* WMo2 in Fmmm, (100) surface, 6.3 Å film: r²SCAN average DOS within approximately ±0.2 eV of the Fermi level 1.077 states/eV per atom
* monoclinic SnTaTe₄ in P2/m: LDA average DOS within approximately ±0.2 eV of the Fermi level 0.483 states/eV per atom
* orthorhombic O₄SnV (100) in Cmmm, 9.7 Å slab: PW91 (remark: doubtful) average DOS within approximately ±0.2 eV of the Fermi level 0.133 states/eV per atom, near-E_F spin polarization 100 %
* rhombohedral As₂CoNiSi₂ (11-20) in R3m, 8.2 Å slab: LDA average DOS within approximately ±0.2 eV of the Fermi level 0.415 states/eV per atom
* monoclinic C₄Hf₂NbTi in C2/m: GGA-PBEsol average DOS within approximately ±0.2 eV of the Fermi level 0.235 states/eV per atom, arithmetic mean of the Voigt and Reuss shear moduli 203.2 GPa, Young's modulus (Voigt–Reuss–Hill average) 487.6 GPa, Poisson's ratio (Hill) 0.200, polycrystalline longitudinal sound velocity 7.361 km s⁻¹, aggregate shear-wave velocity V_S 4.508 km s⁻¹
* Ti, (0001) film, about 12 Å thick, with Zr for the outermost Ti: GGA-PBE average DOS within approximately ±0.2 eV of the Fermi level 0.879 states/eV per atom
* trigonal CNbTa in P3m1: GGA-PBE average DOS within approximately ±0.2 eV of the Fermi level 0.289 states/eV per atom, arithmetic mean of the Voigt and Reuss shear moduli 127.6 GPa, Young's modulus (Voigt–Reuss–Hill average) 325.4 GPa, stiffness matrix element C11 443.1 GPa, stiffness matrix element C12 149.3 GPa, stiffness matrix element C13 129.5 GPa
* VNbCN in P3m1, (11-20) surface, 8.7 Å film: AM05 average DOS within approximately ±0.2 eV of the Fermi level 0.695 states/eV per atom
* RhAl, (110) film, about 8 Å thick, with Ti for the outermost Al: GGA-PBE average DOS within approximately ±0.2 eV of the Fermi level 0.824 states/eV per atom
* rhombohedral CoNiSi₄ in R-3m: GGA-PBEsol average DOS within approximately ±0.2 eV of the Fermi level 0.180 states/eV per atom
* MnP-type TeZr (100), 11.1 Å slab: GGA-PBE average DOS within approximately ±0.2 eV of the Fermi level 0.822 states/eV per atom
* tetragonal CuSe in P4/nmm: revPBE+D3(BJ) average DOS within approximately ±0.2 eV of the Fermi level 0.681 states/eV per atom
* hexagonal BiIn₂ in P6₃/mmc: GGA-PBEsol average DOS within approximately ±0.2 eV of the Fermi level 0.398 states/eV per atom
* delta′-NNb: GGA-PBEsol average DOS within approximately ±0.2 eV of the Fermi level 0.203 states/eV per atom, average Fermi velocity 4.712 10⁵ m/s
* face-centered cubic Ru (111), 8.7 Å slab: GGA-PBE average DOS within approximately ±0.2 eV of the Fermi level 1.717 states/eV per atom
* monoclinic MoReS₂Se₂ in P2₁/m, atomically thin sheet, 2-layer slab: PBE+D3(BJ) average DOS within approximately ±0.2 eV of the Fermi level 0.442 states/eV per atom
* tetragonal Al₂CoNi in P4/mmm: GGA-PBEsol average DOS within approximately ±0.2 eV of the Fermi level 0.566 states/eV per atom, average Fermi velocity 3.551 10⁵ m/s
* WMoN2 in Pmm2, (100) surface, 7.1 Å film: GGA-PBEsol average DOS within approximately ±0.2 eV of the Fermi level 0.633 states/eV per atom
* D019 Co₃Mo: r2SCAN+rVV10 average DOS within approximately ±0.2 eV of the Fermi level 0.671 states/eV per atom, near-E_F spin polarization 25.91 %, maximum spin magnetic moment on a single atom 0.824 Bohr magnetons
* MgIn2, (010) film, about 9 Å thick ({001} on the underlying tetragonal axes), with Cd for the outermost In: r²SCAN average DOS within approximately ±0.2 eV of the Fermi level 0.565 states/eV per atom
* YNiSi3 in Cmmm, (100) surface, 5.8 Å film: GGA-PBEsol average DOS within approximately ±0.2 eV of the Fermi level 0.495 states/eV per atom
* cubic MoRuV₂ (110) in Fm-3m, 8.5 Å slab: r²SCAN average DOS within approximately ±0.2 eV of the Fermi level 0.799 states/eV per atom
* monoclinic Cu₆Ni in C2/m: GGA-PBEsol average DOS within approximately ±0.2 eV of the Fermi level 0.419 states/eV per atom
* PtSeTe in P3m1, sheet, 1 layer: GGA-PBE average DOS within approximately ±0.2 eV of the Fermi level 0.309 states/eV per atom